1. Y2PdPt3Ge4 (P-4m2): DFT-r2SCAN N(EF) with SOC 0.49 per eV per atom
2. Y3Sc7Ni4 (C2/m): DFT-r2SCAN free-carrier plasma energy without interband screening 2.07 eV, unscreened plasma energy (minimum over polarisation directions) 1.40 eV, ħω of the lowest plasmon 12.66 eV, negative of the ratio of the real to the imaginary part of the permittivity at 633 nm 0.06, solar energy absorption of an opaque layer 45 %, T_vis of a 10 nm film 29 %
3. Ba2Cu4BiSb3 (P-4m2): DFT-r2SCAN colour parameter L* 71, CIE a* -3, b* value -7, chroma (C*ab) 8
4. Fr2BaZn3F12 (R-3m): DFT-HSE06 computed Eg 0.00 eV
5. PtAgIn4 (P4/mmm): DFT-r2SCAN colour parameter L* 84, CIE a* -1, b* value -10, chroma (C*ab) 10
6. Ba2Ag4InGe3 (P-4m2): DFT-r2SCAN Im ε_inter at ħω = 0.5 eV 69, Im ε_inter at ħω = 0.75 eV 36, Im ε_inter at ħω = 1 eV 26, Im ε_inter at ħω = 1.25 eV 21, Im ε_inter at ħω = 1.5 eV 14, Im ε_inter at ħω = 2 eV 8.2
7. K2Pr2IrO7 (R-3c): DFT-r2SCAN number of 3p electrons per potassium atom in filled states 6.0, barycentre of the filled part of the K 3p band referenced to the valence band edge Ev -12.18 eV, number of 5d electrons per praseodymium atom in filled states 1.2, barycentre of the filled part of the Pr 5d band referenced to the valence band edge Ev -2.27 eV, number of 5d electrons per iridium atom in filled states 6.0, barycentre of the filled part of the Ir 5d band referenced to the valence band edge Ev -4.90 eV
8. RbTl2CrCl6 (P2_1/c): r²SCAN+U+rVV10 electron mass parallel to the b-axis 3.1 mₑ, electron effective mass m* along a direction tilted 19° from the reciprocal axis a* 4.3 mₑ, electron mass 19° off the c-axis 5.9 mₑ
9. KCa2YBr8 (P2/m): r²SCAN+rVV10 convex hull distance ΔE_hull 46 meV per atom, cohesive energy 3.96 eV per atom, theoretical density 3.49 g cm⁻³
10. Cs2La2CeO6 (C2/m): DFT-r2SCAN number of 5d electrons per cerium atom in filled states 1.4, barycentre of the filled part of the Ce 5d band referenced to the valence band edge Ev -1.66 eV, number of 4f electrons per cerium atom in filled states 0.9, barycentre of the filled part of the Ce 4f band referenced to the valence band edge Ev -0.50 eV, number of 2p electrons per oxygen atom in filled states 4.8, barycentre of the filled part of the O 2p band referenced to the valence band edge Ev -0.94 eV
11. Zn2Ga4Al5 (P-1): DFT-r2SCAN colour parameter L* 95, CIE a* 0.00, b* value 0.00, chroma (C*ab) 0.00
12. σ-Ta2Al: DFT-r2SCAN volume 17.0 Å3/atom